HISS predicts that the vacancy–N complex (VGa–NO) in β-Ga₂O₃ (C2/m, No. 12) (Ga site with 4 O neighbours at a mean 1.84 Å and O site with 3 Ga neighbours at a mean 1.87 Å, magnetic moment 1 μ_B at q = -1 and 0 μ_B at q = -2, metastable configuration at q = -2) (remark: one charge is never the lowest (negative U); this method missed its lab check) has a trap level Et − Ev (-/2-) of 4.63 eV and a trap depth Ec − Et (-/2-) of 0.76 eV.
HSE gives the vacancy–Hf complex (VAl–HfAl) in alpha-Al₂O₃ (R3̄c, No. 167) (charge +1, spin 3/2, about C1 symmetry, nucleus: O with 4 Al at 1.88 to 2.05 Å, 5.12 Å from the atom with the most spin) (remark: the ground state is unsure) a site-projected net spin of p character (PAW sphere) of 0.173 electrons.
r2SCAN molecular dynamics predicts that the recoil ejection of Cl from the surface of H-passivated Si(110) (initially one H per top-layer Si) with HCl added at a coverage of 1.6 nm⁻² (kick along the outward normal to the Cl atom, which has 1 Cl-Si bond to the surface and is outermost, 1.25 nm² cell at 0 K, one trajectory after a recoil of 4.276 eV, the departing fragment being the kicked atoms with any ligands that hung on them, less any that have broken away) has a peak retarding force on the leaving fragment of 2.62 eV/Å and an elevation gain of the outgoing fragment where the pull-back force peaks of 1.72 Å.
r²SCAN predicts that an O atom (bonded to 2 In and 1 Zn; 2.57 Å from the defect) at interstitial H (charge -1; as H on metal; nearest metals Ga at 1.7 Å, Zn at 1.8 Å, Ga at 2.7 Å, Ga at 3.1 Å and In at 3.2 Å) in amorphous In-Ga-Zn oxide (In:Ga:Zn = 2:3:1) (remark: not checked against measurements; a learned potential made the glass; usually not the lowest form at this charge; without the cell's charged background, about 0.2 eV higher per unit of positive charge; with the core hole its sign may differ) has an initial-state ΔBE(O 1s) vs. the O mean in the defect-free film of -0.43 eV and an initial-state contribution to the O 1s binding energy shift, referenced to the same atom with no defect present of -0.14 eV.
RPBE on r2SCAN geometries predicts that vacancy-mediated migration of In in tetragonal Nb₄N₃ (I4/mmm, No. 139) (substituting for Nb, as a complex with a vacant Nb site) (remark: not checked against measurements; the host rearranges differently round the pair and the lone vacancy) has a vacancy–solute binding energy, positive for attraction of 0.69 eV.
HSE06 on r2SCAN geometries gives a Ga atom (bonded to 4 O; 3.72 Å from the defect) at an O vacancy (charge +2; the missing O was bonded to 1 Ga and 3 Zn; nearest metals Zn at 2.3 Å, Zn at 2.4 Å, Zn at 2.7 Å, Ga at 3.0 Å and Ga at 3.5 Å) in amorphous Ga-Zn oxide (Ga:Zn = 1:2) (remark: such values missed their lab check; a learned potential made the glass) a ⁷¹Ga NMR quadrupolar coupling parameter C_Q of -21.0 MHz.
optB88-vdW//rev-vdW-DF2 gives the reaction Al(CH3CH(CH2)CH3)(dmap)* → Al(dmap)* + CH3CH(CH2)CH3* on Al/Cu-terminated θ-CuAl2(101) (dmap: 1-dimethylamino-2-propoxide) (remark: this method puts whole depositions too far uphill) a reaction energy at infinite separation of the adsorbed species of 0.24 eV.
PBEsol ΔSCF on r2SCAN+rVV10 geometries gives an O atom (bonded to H and C, and to Hf of the surface; donating an H bond to O) of intact adsorbed EtCOOH on clean monoclinic HfO₂(1̄11) surface (adsorption density 0.76 nm⁻²) (remark: its lab check passed, but had no case like this; at best metastable, as a reacted form is lower; a bond of the surface opens) a BE(O 1s) relative to E_vac of the surface prior to adsorption (single-line experimental calibration) of 537.76 eV and an O 1s BE shift from the substrate signal of 2.11 eV.
LAK on r2SCAN geometries predicts that an O atom (bonded to 4 In; to 3 In without the defect; 2.65 Å from the defect) at interstitial H (charge -1; as H on metal; nearest metals In at 1.8 Å, In at 2.0 Å, In at 2.9 Å, In at 3.1 Å and In at 3.1 Å) in In₂O₃ (amorphous) (remark: such values missed their lab check; a learned potential made the glass; usually not the lowest form at this charge; includes a lasting rearrangement of the glass) has a ¹⁷O QCC (C_Q) of 1.90 MHz.
HSE gives polar o-ZrO₂ co-doped on the cation sublattice with Sr (6.25%) and W (6.25%) (stress-free, one Zr₂₈Sr₂W₂O₆₄ SQS, monodomain, 1 = long axis, 3 = polarization direction with fluorite as the nonpolar reference) (remark: not checked against measurements; uncertain, as one strain is very soft) a piezoelectric strain constant d33 of -2.4 pm/V, a piezoelectric strain constant d31 of -10.7 pm/V, a piezoelectric strain constant d32 of -2.8 pm/V, a piezoelectric strain constant d15 of -8.2 pm/V and a piezoelectric strain constant d24 of 9.3 pm/V.
r2SCAN+rVV10 gives the band of the antisymmetric N-C stretch of CH3 bonded to N (mixed with the rock of CH3 bonded to N; the higher in wavenumber of 2 such; 3 modes per cell) at the reacting site after the step Hf(NMe2)4 → Hf(NMe2)3* + NMe2* on uncovered (111) face of iridium (cell covering 1.0 square nanometres) (remark: not checked against measurements; the product may have lower forms) an out-of-plane IR intensity per cell of 5.5 km/mol.
r2SCAN on HSE06 geometries gives the Hf–F complex (HfSi–FO) in alpha-quartz SiO₂ (charge 0, spin 1/2, about C1 symmetry, nucleus: Si with 3 O at 1.61 to 1.62 Å, with the most spin) (remark: this charge is never the stable one) a net unpaired spin inside the atomic Voronoi polyhedron of 0.470 electrons.
HSE gives Al on Sc's site next to a vacancy of O in cubic Sc2O3 (Ia-3) (in its lowest form at each charge) (remark: the supercell may bias an open shell's anisotropy; its two charges lie on unlike sites or axes; not checked against measurements) a CTL (+2/+1) referenced to the valence band edge, cell volume changed hydrostatically by -1.5% of 3.769 eV, a CTL (+2/+1) referenced to the valence band edge, cell volume changed hydrostatically by +1.5% of 3.839 eV, an Ev-referenced +2/+1 charge-state transition energy at -2% biaxial strain in the (001) plane, most favourable orientation of 3.670 eV, an Ev-referenced +2/+1 charge-state transition energy at +2% biaxial strain in the (001) plane, most favourable orientation of 3.746 eV, a defect level E(+2/+1) − Ev in the most stable orientation, uniaxially stressed along [110] to -1% strain of 3.804 eV and a defect level E(+2/+1) − Ev in the most stable orientation, uniaxially stressed along [110] to +1% strain of 3.830 eV.
HSE gives Hg replacing Zr (HgZr) in monoclinic ZrO₂ (P2₁/c, No. 14) (charge -1, spin 1/2, about C1 symmetry, nucleus: O with 2 Zr at 2.08 to 2.11 Å and 1 Hg at 2.20 Å, with the most spin) (remark: this charge is never the stable one) a ¹⁷O A-tensor eigenvalue of smallest magnitude of 10.8 MHz, a ¹⁷O principal hyperfine coupling constant (middle by magnitude) of 12.7 MHz, a ¹⁷O principal hyperfine coupling constant (largest in magnitude) of -176 MHz and a core-polarization contribution to the ¹⁷O isotropic hyperfine coupling constant of 54.0 MHz.
HSE06 ΔSCF on r2SCAN+rVV10 geometries predicts that a C atom (in C6H18N3O3Ti; bonded to 3 H and N; one of 5 alike) of the adsorbed product of the step O-Ti(NMe2)3* + O3 → O-Ti(NMe2)2(NMeCH2-OOOH)* (earlier: Ti(NMe2)4 binds at O-H and loses NMe2 as HNMe2) on hydroxylated anatase TiO₂(001) surface (4.7 terminal OH/nm²) (adsorption density 0.78 nm⁻²) (remark: not checked against measurements; the real surface's full reconstruction is left out; the product may have lower forms) has a C 1s core-level shift vs. C bonded to 3 H and N in gas-phase Ti(NMe2)4, averaged over 8 such atoms of 0.14 eV.
ωB97X-D3(BJ) predicts that gaseous Pt(vtms)(CO)2⁺ (doublet, cation of: dicarbonyl(vinyltrimethylsilane)platinum) has a zero point energy (ZPE) of 4.677 eV.
rev-vdW-DF2 predicts that NH₃* → NH₂* + H* on acac-precovered Mo(321) (1.8 acac/nm²) (1.67 nm² cell, acac: acetylacetonate) (remark: not checked against measurements; the layer has a lower arrangement that the search missed) has a reaction energy at infinite separation of the adsorbed species of -1.43 eV.
r2SCAN on HSE06 geometries predicts that the N–Al complex (NO–AlZr) in ordered Hf₀.₅Zr₀.₅O₂ (Pc, No. 7) (polar orthorhombic phase, Hf and Zr in alternate (001) planes, charge +1, spin 1/2, on the O site with 1 Hf and 2 Zr at a mean 2.11 Å, about C1 symmetry, nucleus: O with 1 N at 1.41 Å, 1 Zr at 2.16 Å and 1 Hf at 2.26 Å, 1.41 Å from the atom with the most spin) has a ¹⁷O quadrupole coupling constant of -11.8 MHz and a net unpaired spin inside the atomic Voronoi polyhedron of 0.099 electrons.
r2SCAN ΔSCF predicts that an added O atom (bonded to 1 Al at 1.82 Å and 3 W at 2.02 to 2.36 Å; 1.3 Å outside the electrode's outer plane) at interstitial O (1.3 Å outside the electrode's outer plane) in a stack of W(110)/a-Al₂O₃/W(110) stack with 6.2 extra O atoms per nm² (remark: atoms' shifts narrowly missed their lab check; one small model of the interface; the stack has a lower, rebuilt form; the shift's zero is unsure by a few tenths of an eV) has a ΔEB(O 1s) relative to the mean EB 3 to 5.5 Å from the metal in amorphous Al₂O₃ without the defect of -0.80 eV.
r2SCAN-D4/SMD//B3LYP-D4 gives the Ga(OH)₂(H₂O)-OZn(OH)(H₂O)₂ + HCl reaction in water (Ga-O cleavage, cluster model of In, Ga, Zn or Sn oxide, e.g. IGZO, ITO) (3 additional explicit water molecules, 1 M pre-associated etchant, alternative to the lowest pathway found, incoming group binds to the metal first) (remark: this method missed its lab check; the metal has fewer neighbors than in many solids, so may react far more easily than its film; the metal may hold too few waters; ωB97M-V's barriers on metals are below measured ones; forms with a further bridge, which can be much lower, were left out) an overall free-energy barrier ΔG‡ (25 °C, largest climb from the reactants or any earlier minimum) of 49.6 kJ mol⁻¹.
HSE predicts that near-interface H interstitial in Si₃N₄/Si(001) (z = 0.4 Å into a-Si₃N₄ (z = 0 at interface 1), nearest bonded atoms 1 N at q = +1 and 1 Si at q = -1) (remark: one site in one model; one charge is only metastable; its rebonding leaves an atom further out short of a bond; its depth differs with its charge; this method missed its lab check) has a thermodynamic charge-state transition energy (+1/0) from the top of the silicon valence band of 1.73 eV, a trap depth below the Si conduction band, +1/0 transition of -0.60 eV, a (+1/0) charge transition level above the a-Si₃N₄ VBM of 3.23 eV and a conduction band minimum of amorphous Si₃N₄ minus the (+1/0) charge transition level of 1.22 eV.
PBEsol ΔSCF on HSE06 geometries gives a Si atom (bonded to 3 O at 1.61 to 1.72 Å and 1 C at 1.79 Å; 3.0 Å from the defect's centre; 0.4 Å into the amorphous SiO2 from the interface) at Si on C's site (charge +2; 2.6 Å into the 4H-SiC from the interface) in a stack of SiO₂-covered 4H-SiC(112̄0) (remark: atoms' shifts narrowly missed their lab check; one small model of the interface; includes a wider rearrangement of the stack; atoms move off their sites; the frozen core made Si's shifts 12% too large in test molecules; includes this model's interface dipole) a Si 2p final-state shift with respect to the mean line in the interior of pristine 4H-SiC of 0.52 eV.
r2SCAN ΔSCF on r2SCAN+rVV10 geometries gives a surface Al atom (bonded to 3 N, and to O of the adsorbate; 1.7 Å below the adsorbate-free surface's top heavy atom) beside intact adsorbed MeOH on AlN(0001) surface with three F atoms per four surface Al atoms (adsorption density 1.00 nm⁻²) (remark: its lab check passed, but had no case like this; the slab has an unscreened polarization field; a bond of the surface opens) an Al 2p3/2 final-state shift vs. the substrate line of 0.28 eV.
r2SCAN+rVV10 predicts that N₂ on Ge(100)-(2×1) where every dimer carries one OH on one atom and one H on the other, the OH always on the same side of the row (intact molecule, surface coverage 0.78 nm^-2) has an adsorbate net charge from Bader analysis of 0.00 e and a ΔE_vac on adsorption of -0.04 eV.